{"compound": "Hg2SnSiP4", "space_group": "I-4, No. 82", "method": "DFT-r2SCAN", "lattice thermal conductivity in its best direction at 300 K by the Boltzmann equation in r2SCAN [W/(m K)]": 1.95}
{"compound": "Cd3Zr2O7 (cadmium zirconium oxide)", "space_group": "Cmc21, No. 36", "method": "DFT-r2SCAN", "lattice thermal conductivity in its best direction at 300 K by the Boltzmann equation in r2SCAN [W/(m K)]": 2.27}
{"compound": "Zn2GaO2N", "space_group": "Cmc21", "method": "DFT-r2SCAN", "lattice thermal conductivity in its best direction at 300 K by the Boltzmann equation in r2SCAN [W/(m K)]": 40.20}
{"compound": "CeTh3O8", "space_group": "R-3m", "method": "DFT-r2SCAN", "lattice thermal conductivity in its best direction at 300 K by the Boltzmann equation in r2SCAN [W/(m K)]": 10.47}
{"compound": "YCu2ScTe4 (yttrium copper scandium telluride)", "space_group": "P2/m, No. 10", "method": "r²SCAN+rVV10", "lattice thermal conductivity in its best direction at 300 K by the Boltzmann equation in r2SCAN [W/(m K)]": 2.41}
{"compound": "Rb2Zn5As4 (rubidium zinc arsenide)", "space_group": "Cmcm, No. 63", "method": "r²SCAN+rVV10", "lattice thermal conductivity in its best direction at 300 K by the Boltzmann equation in r2SCAN [W/(m K)]": 1.88}
{"compound": "AgMg2GaS4 (silver magnesium gallium sulfide)", "space_group": "I-42m, No. 121", "method": "DFT-r2SCAN", "lattice thermal conductivity in its best direction at 300 K by the Boltzmann equation in r2SCAN [W/(m K)]": 3.57}
{"compound": "BeHgSn2As4 (beryllium mercury tin arsenide)", "space_group": "I-42m, No. 121", "method": "r²SCAN+rVV10", "lattice thermal conductivity in its best direction at 300 K by the Boltzmann equation in r2SCAN [W/(m K)]": 6.72}
{"compound": "Ba2NdAlO5 (barium neodymium aluminum oxide)", "space_group": "P21, No. 4", "method": "DFT-r2SCAN", "lattice thermal conductivity in its best direction at 300 K by the Boltzmann equation in r2SCAN [W/(m K)]": 1.02}
{"compound": "YScV2O8 (yttrium scandium vanadium oxide)", "space_group": "I-4m2, No. 119", "method": "DFT-r2SCAN", "lattice thermal conductivity in its best direction at 300 K by the Boltzmann equation in r2SCAN [W/(m K)]": 3.13, "rise in the lattice thermal conductivity in r2SCAN at 300 K with one isotope of each element [%]": 0.1}
{"compound": "Ag2InGaO4", "space_group": "P-3m1", "method": "DFT-r2SCAN", "lattice thermal conductivity in its best direction at 300 K by the Boltzmann equation in r2SCAN [W/(m K)]": 17.79, "rise in the lattice thermal conductivity in r2SCAN at 300 K with one isotope of each element [%]": 0.76}
{"compound": "ScGaO3 (scandium gallium oxide)", "space_group": "P63cm, No. 185", "method": "DFT-r2SCAN", "lattice thermal conductivity in its best direction at 300 K by the Boltzmann equation in r2SCAN [W/(m K)]": 13.39}
{"compound": "MgHgS2 (magnesium mercury sulfide)", "space_group": "P-4m2, No. 115", "method": "r²SCAN+rVV10", "lattice thermal conductivity in its best direction at 300 K by the Boltzmann equation in r2SCAN [W/(m K)]": 2.83}
{"compound": "ilmenite-type potassium metaantimonate", "method": "r²SCAN+rVV10", "lattice thermal conductivity in its best direction at 300 K by the Boltzmann equation in r2SCAN [W/(m K)]": 8.57}
{"compound": "trigermanium tetranitride", "space_group": "P31c, No. 159", "method": "DFT-r2SCAN", "lattice thermal conductivity in its best direction at 300 K by the Boltzmann equation in r2SCAN [W/(m K)]": 59.13}
{"compound": "ZnInAlTe4 (zinc indium aluminum telluride)", "space_group": "I-4, No. 82", "system": "temperature: 300", "method": "DFT-r2SCAN", "lattice thermal conductivity in its best direction at 300 K by the Boltzmann equation in r2SCAN [W/(m K)]": 4.67, "mean lattice thermal conductivity with one isotope of each element at 300 K by the Boltzmann equation in r2SCAN [W/(m K)]": 4.55, "share of the heat-carrying phonons' scattering that is by four-phonon collisions at 300 K by the Boltzmann equation in r2SCAN [%]": 8.7, "free path beyond which half of the heat is carried at 300 K by the Boltzmann equation in r2SCAN [nm]": 92.7, "lattice thermal conductivity along a at 300 K by the Boltzmann equation in r2SCAN [W/(m K)]": 4.67, "lattice thermal conductivity along b at 300 K by the Boltzmann equation in r2SCAN [W/(m K)]": 4.67}
{"compound": "K2Sb4O11", "space_group": "C2/m, No. 12", "method": "DFT-r2SCAN", "lattice thermal conductivity in its best direction at 300 K by the Boltzmann equation in r2SCAN [W/(m K)]": 1.09}
{"compound": "Ga3SiCN3", "space_group": "Pmn21, No. 31", "system": "temperature: 300", "method": "DFT-r2SCAN", "lattice thermal conductivity in its best direction at 300 K by the Boltzmann equation in r2SCAN [W/(m K)]": 149.61, "mean lattice thermal conductivity with one isotope of each element at 300 K by the Boltzmann equation in r2SCAN [W/(m K)]": 137.78, "share of the heat-carrying phonons' scattering that is by four-phonon collisions at 300 K by the Boltzmann equation in r2SCAN [%]": 2.7, "free path beyond which half of the heat is carried at 300 K by the Boltzmann equation in r2SCAN [nm]": 695.8, "lattice thermal conductivity along a at 300 K by the Boltzmann equation in r2SCAN [W/(m K)]": 149.61, "lattice thermal conductivity along b at 300 K by the Boltzmann equation in r2SCAN [W/(m K)]": 104.26}
{"compound": "chalcopyrite magnesium silicon arsenide", "method": "DFT-r2SCAN", "lattice thermal conductivity in its best direction at 300 K by the Boltzmann equation in r2SCAN [W/(m K)]": 21.35, "rise in the lattice thermal conductivity in r2SCAN at 300 K with one isotope of each element [%]": 1.1}
{"compound": "HfZr2N4 (hafnium zirconium nitride)", "space_group": "Pnma, No. 62", "system": "temperature: 300", "method": "DFT-r2SCAN", "lattice thermal conductivity in its best direction at 300 K by the Boltzmann equation in r2SCAN [W/(m K)]": 9.47, "mean lattice thermal conductivity with one isotope of each element at 300 K by the Boltzmann equation in r2SCAN [W/(m K)]": 5.13, "share of the heat-carrying phonons' scattering that is by four-phonon collisions at 300 K by the Boltzmann equation in r2SCAN [%]": 7.6, "free path beyond which half of the heat is carried at 300 K by the Boltzmann equation in r2SCAN [nm]": 11.3, "lattice thermal conductivity along a at 300 K by the Boltzmann equation in r2SCAN [W/(m K)]": 2.55, "lattice thermal conductivity along b at 300 K by the Boltzmann equation in r2SCAN [W/(m K)]": 9.47}
{"compound": "cubic zirconium oxide sulfide", "method": "r²SCAN+rVV10", "lattice thermal conductivity in its best direction at 300 K by the Boltzmann equation in r2SCAN [W/(m K)]": 9.58}
{"compound": "YBi3S6 (yttrium bismuth sulfide)", "space_group": "P21/m, No. 11", "method": "r²SCAN+rVV10", "lattice thermal conductivity in its best direction at 300 K by the Boltzmann equation in r2SCAN [W/(m K)]": 2.76}
{"compound": "Al5P3Se3", "space_group": "Pmm2, No. 25", "method": "DFT-r2SCAN", "lattice thermal conductivity in its best direction at 300 K by the Boltzmann equation in r2SCAN [W/(m K)]": 24.61}
{"compound": "magnesium germanium diarsenide", "space_group": "I-42d, No. 122", "method": "DFT-r2SCAN", "lattice thermal conductivity in its best direction at 300 K by the Boltzmann equation in r2SCAN [W/(m K)]": 17.16}